DFT results

Task: estimate the r2SCAN meta-GGA result for LiTaN2 (R-3m) (temperature: 300, carriers: holes, doping: 19).
Answer: rate at which polar phonons scatter holes in the pure crystal at 300 K 23.4 per ps, holes' deformation potential 2.7 eV and electronic permittivity, as AMSET was given it 8.6

Task: estimate the AMSET without the carriers' screening of phonons (r2SCAN's bands fitted to HSE06's, with spin-orbit coupling) result for BaBiCdNa (#216) (temperature: 300, bands: hse06, carriers: holes, doping: 19).
Answer: rate at which polar phonons scatter holes in the pure crystal at 300 K 27.1 per ps and Seebeck coefficient with 10¹⁹ holes per cm³ at 300 K by AMSET 341 μV/K

Q: What does AMSET without the carriers' screening of phonons (r2SCAN's bands fitted to HSE06's, with spin-orbit coupling) give for half-Heusler AsCoTi (#216) (temperature: 300, bands: hse06, carriers: holes, doping: 19)?
A: The rate at which polar phonons scatter holes in the pure crystal at 300 K is 18.5 per ps, the Seebeck coefficient with 10¹⁹ holes per cm³ at 300 K by AMSET is 400 μV/K and the ratio of the best axis's peak power factor with holes at 300 K by AMSET to the worst axis's at that doping is 1.0.

Task: estimate the r2SCAN meta-GGA result for silicon monophosphide (SiP) (#84) (temperature: 300, carriers: holes, doping: 19).
Answer: rate at which polar phonons scatter holes in the pure crystal at 300 K 9.7 per ps, electronic permittivity, as AMSET was given it 7.4, static permittivity, as AMSET was given it 8.3, polar phonon's effective energy 48 meV and longitudinal modulus, as AMSET was given it 70 GPa